Computed values

Within transition-state theory on RPBE with PBEsol's prefactor, a single Mo adatom on Cu(100) with Co in a quarter of its top layer (remark: not checked against measurements; functionals disagree on its spin; the added element's arrangement is assumed) is found to have a hopping rate per path in the easiest direction at 25 °C of 6.4e-06 s⁻¹, a hopping rate per path in the easiest direction at 100 °C of 0.027 s⁻¹, a hopping rate per path in the easiest direction at 250 °C of 350 s⁻¹ and a hopping rate per path in the easiest direction at 400 °C of 68000 s⁻¹.